Within r2SCAN, PdAsS (Pca21, #29) is found to have a CIE 1976 lightness of 73, a CIE a* of 4, a b* of 3 and a chroma C* of 5.

BaSrMgTaO6 (F-43m, #216) was studied in r2SCAN, where its CIE 1976 lightness equals 30, its CIE a* equals -3, its b* equals -10 and its chroma C* equals 10.

YPt4ZnAl2 (R-3m, #166) was studied in r2SCAN, where its CIE 1976 lightness equals 85, its CIE a* equals -3, its b* equals 8 and its chroma C* equals 9.

Within r2SCAN, ZrPdGa2 (Cmcm, #63) is found to have a CIE 1976 lightness of 76, a CIE a* of 1, a b* of 0.00 and a chroma C* of 1.